formula & case & method & remark & ΔE per added molecule (3.46 → 4.33 molecules/nm², ΔE < 0 favorable) [eV] \\
\hline
clean NiAl(110) surface & ordered monolayer of the carboxylic acid C19H38O2 (R-COOH → RCOO* + ½ H2, R = octadecyl) & rev-vdW-DF2 & not checked against measurements; a small difference, which magnifies errors & -3.2 \\